Computed values

| formula | case | method | remark | core-level Co 2p3/2 binding energy (from the Fermi level, calibrated to one measured line) [eV] |
|---|---|---|---|---|
| bare Co(0001) | surface Co atom (bonded to 9 Co, and to Cl of the adsorbate; 0.1 Å above the adsorbate-free surface's top heavy atom; one of 7 alike) beside reacted Si2Cl6 (split into Cl3Si2 (on Co) and 3 × Cl (on Co)), coverage 1.19 per nm² | RPBE ΔSCF on r2SCAN+rVV10 geometries | its lab check passed, but had no case like this; its calibration, in a metal, may not carry over; other products may be lower; about the mean of a spin-split line | 778.02 |
| clean CoSi₂(111) with the surface stacking sequence Si/Co/Si | surface Co atom (bonded to H and 7 Si; 0.6 Å below the adsorbate-free surface's top heavy atom) beside reacted B2H6 (split into B2H5 (on Co and Si) and H (on Co)), 0.91 nm⁻² coverage | r2SCAN ΔSCF on r2SCAN+rVV10 geometries | its lab check passed, but had no case like this; its calibration, in a metal, may not carry over; other products may be lower | 778.50 |